Calculated properties

Within transition-state theory on RPBE with r2SCAN+rVV10's prefactor, a single zinc atom on the (111) face of copper (remark: the same calculation in r2SCAN+rVV10 missed its lab check on barriers; only a scale, as the barrier is under 3 kT) is found to have a jump rate per path along the easiest diffusion direction at 25 °C of 2.9e+11 s⁻¹, a jump rate per path along the easiest diffusion direction at 100 °C of 4e+11 s⁻¹, a jump rate per path along the easiest diffusion direction at 250 °C of 6e+11 s⁻¹ and a jump rate per path along the easiest diffusion direction at 400 °C of 7.5e+11 s⁻¹.
The band of the Hf-O stretch of O bonded to Hf and Si (mixed with the skeletal bend at Si bonded to two C, N and O; one mode per cell) at the reacting site after the step O-H* + SiMe2(NMe2)2 → O-SiMe2(NMe2)* + HNMe2 on hydroxylated monoclinic HfO2(-111), with 2.3 terminal OH and 2.3 bridging OH per nm² (1.3 nm² cell) was studied in r2SCAN+rVV10 (remark: the product may have lower forms), where its average interatomic distance in the bonds that stretch equals 2.043 Å and its bond-projected interatomic force constant in Cartesian coordinates equals 10.2 eV/Å².
Within rev-vdW-DF2, an ordered monolayer of the sulfonic acid C8H18O3S (R-SO3H → RSO3* + H*, R = octyl, H* on a surface anion) on bare tetragonal SrTiO3(001), TiO2-ended (3-molecule cell, 4.95 molecules/nm²) (remark: this kind of calculation missed its lab check) is found to have a SAM thickness (uncoated surface's top atom to molecules' top atom, H atoms excluded) of 12.1 Å.
The band of the O-H stretch of OH bonded to Hf (the 3rd highest in wavenumber of 3 such; one mode per cell) at the reacting site before the step Hf-O-H* + AlMe3 → Hf-O-AlMe2* + CH4 (earlier: HfCl4 binds at O-H and loses Cl as HCl, then H2O replaces the grafted group's Cl with OH, releasing HCl (three times)) on α-cristobalite SiO₂(101) surface with 4.9 single silanol groups per nm² (A_cell = 1.6 nm²) was studied in GGA-PBEsol (remark: not checked against measurements; rough, from few k-points), where its total in-plane IR intensity per cell (both components added) equals 51 km/mol.
Within HISS, an O vacancy with 2 H atoms added near the interface between orthorhombic Hf₀.₅Zr₀.₅O₂(100) and amorphous SiO₂ (in orthorhombic Hf₀.₅Zr₀.₅O₂, 1.8 Å from interface 1) (remark: one site in one model; the same calculation in HSE06 missed its lab check) is found to have an ε(0/-1) above the valence band of orthorhombic-phase Hf₀.₅Zr₀.₅O₂ of 5.77 eV, an ε(0/-2) above the valence band of orthorhombic-phase Hf₀.₅Zr₀.₅O₂ of 5.89 eV and an ε(-1/-2) above the valence band of orthorhombic-phase Hf₀.₅Zr₀.₅O₂ of 6.01 eV.
Within r2SCAN on HSE06 geometries, an In_Ga-Fe_Ga pair in GaN (charge +1, spin 2, about Cs symmetry, nucleus: N with 1 Fe at 1.94 Å and 3 Ga at 1.98 to 1.99 Å, 1.94 Å from the atom with the most spin) (remark: in a test radical the isotropic part was over 25% off the all-electron value) is found to have a ¹⁴N isotropic hyperfine coupling constant of 6.25 MHz and an axial part b of the ¹⁴N hyperfine interaction (A∥ = a_iso + 2b) of -1.11 MHz.
Cleavage through a sheet of interstitial C in the (111) plane of Rh (space group Fm-3m) (4.0 C per nm² or 1 per 4 primitive cells of the plane, neutral cell, cut between atomic planes 2.19 Å apart) was studied in r²SCAN (remark: r2SCAN probably overstates the clean faces' magnetism), where its decohesion energy without relaxation at a separation of 0.25 Å beyond the equilibrium interplanar spacing equals 0.429 J m-2, its decohesion energy without relaxation at a separation of 0.45 Å beyond the equilibrium interplanar spacing equals 1.078 J m-2, its decohesion energy without relaxation at a separation of 0.49 Å beyond the equilibrium interplanar spacing equals 1.216 J m-2, its decohesion energy without relaxation at a separation of 0.65 Å beyond the equilibrium interplanar spacing equals 1.760 J m-2, its decohesion energy without relaxation at a separation of 0.9 Å beyond the equilibrium interplanar spacing equals 2.511 J m-2 and its decohesion energy without relaxation at a separation of 1.4 Å beyond the equilibrium interplanar spacing equals 3.484 J m-2.
a shorted capacitor of tetragonal (P4mm) BaTiO3 (001) between Ru(0001) electrodes (11 cation planes thick, ending in BaO, hcp Ru strained to fit the film, single domain) was studied in TASK on r2SCAN+rVV10 geometries (remark: the same calculation in HSE06 missed its lab check; an interface reacted), where its electron barrier Φe at the interface with negative bound polarization charge equals 0.66 eV, its electron Schottky barrier height with polarization pointing toward the interface equals 0.79 eV, its hole barrier height for polarization directed away from the interface equals 1.97 eV and its Schottky barrier for holes ΦBp (P toward the contact) equals 1.84 eV.
polar orthorhombic HfO₂ (S.G. 29, Pca21), 3.12% O site vacancies, uncompensated ((111) film, 0% biaxial strain, Hf₃₂O₆₂ supercell, uniform switching with O crossing the cation planes via Pbcm) was studied in DFT-LDA (remark: not checked against measurements), where its transition-state energy for polarization switching, relative to the initial polar state equals 147.4 meV per formula unit, its total energy change on polarization reversal with the dopant configuration frozen equals 0.0 meV per formula unit and its half the switched polarization along c equals 65.9 μC/cm².
Within r2SCAN-D4//rev-vdW-DF2, solid Sn(C6H11S)4 (C6H11S has SMILES [S-]C1CCCCC1) (molecular crystal, space group P42/n, 2 formula units per primitive cell) (remark: the same calculation in rev-vdW-DF2 missed its lab check on differences between like compounds; melting and decomposition are ignored; this method overstates metal-organics' vapor pressures, on average over tenfold; a very soft mode may overstate the entropy and pressure) is found to have a common logarithm of the equilibrium vapor pressure in Pa at 175 °C of 3.2.
[Mn(C₂H₃O₂)₂(H₂O)₃] in water (distorted octahedral, sextet, ligand bound by 3 carboxyl O; ligand, in any protonation state: acetate) was studied in B3LYP-D4/C-PCM with no outer waters, where its distance from the most positive H to its bonded O atom equals 0.971 Å, its ZPVE equals 452.1 kJ/mol and its CN of Mn equals 6.
Within LAK ΔSCF on r2SCAN geometries, an In atom (neighbours O at 2.07, 2.09, 2.14 and 2.27 Å; H at 1.98 Å; nearest metal Zn at 3.17 Å; 1.98 Å from the defect) at an O vacancy with one H 2.6 Å away (charge -1; as H on metal; the missing O was bonded to 2 In and 1 Zn; the metals nearest to the vacant site are In at 1.5 Å, In at 1.9 Å, Zn at 3.3 Å, Zn at 3.4 Å and Zn at 3.5 Å) in low-density non-crystalline InGaZnO₄ (mass density 5.53 g/cm³) (remark: not checked against measurements; a learned potential made the glass; the structure isn't a minimum in HSE06; metals trap two of the electrons, and in HSE06 such forms are almost never as stable as charge +1; without the cell's charged background, about 0.2 eV higher per unit of positive charge) is found to have an In 3d XPS binding energy shift vs. the mean over In atoms in the defect-free film of 0.07 eV.
Within r2SCAN+rVV10, the band of the symmetric Hf-O stretch of OH bonded to Hf (mixed with the bend of OH bonded to Hf; antisymmetric Al-O stretch of OH bonded to two Al; one mode per cell) at the reacting site after the step O-H* + O-Hf(OH)3* → (O)2Hf(OH)2* + H2O (earlier: HfCl4 binds at O-H and loses Cl as HCl, then H2O replaces the grafted group's Cl with OH, releasing HCl (three times)) on hydroxylated α-Al₂O₃(0001) surface with 15.3 bridging OH groups per nm² (A_cell = 1.4 nm²) (remark: not checked against measurements; the product may have lower forms; less sure, as it couples to atoms that were held) is found to have an absolute IR intensity A per cell (E-field perpendicular to the surface) of 100 km/mol.
Within PBEsol on HSE06 geometries, a Sr_Al center in AlN (charge 0, spin 1/2, about Cs symmetry, nucleus: Al with 4 N at 1.85 to 1.90 Å, 1.9 Å from the atom with the most spin, mean of 2 alike) is found to have an integrated spin magnetization in the atom's Voronoi volume of -0.002 electrons.
A Hᵢ-V_C pair in 3C-SiC (3C polytype, charge +3, nearly C3v symmetry, atom: the defect's H, with 2 Si as neighbours) was studied in HSE06 at r2SCAN's lattice (remark: the H fills the vacancy), where its highest local vibrational mode (LVM) frequency with only this atom allowed to move equals 875 cm⁻¹.
Within HSE06 on r2SCAN+rVV10 geometries, orthorhombic Pca2₁ Hf₀.₅Zr₀.₅O₂ (ε = -3% (biaxial), (011) film, Hf₁₆Zr₁₆O₆₄ SQS supercell, uniform P reversal, oxygen moving across the cation planes via a Pbcm structure) is found to have a theoretical band gap (at the transition state) of 5.60 eV.